DFT results

We ran HISS on the point defect Rh_Sn in cassiterite (SnO₂) (net spin 2 μB at charge +1 and 1 μB at charge 0) (remark: such barriers missed their lab check, and real ones can be far lower) and found that its electron capture barrier Eb (classical, CCD, initial charge state q = +1) is 1.63 eV, its Marcus activation energy for electron capture by the defect in charge state +1 is 1.71 eV, its classical barrier for hole capture at charge state 0 (configuration-coordinate diagram) is 0.07 eV and its Marcus barrier for hole capture in charge state 0 is 0.06 eV.